Computed values

We ran HSE06 on LiTiRhPb (space group #216) (pressure: 10 GPa) and found that its calculated band gap is 1.65 eV.
We ran PBEsol on NaCuHgHfSSe3 (space group P1) and found that its bulk modulus B0 is 43 GPa.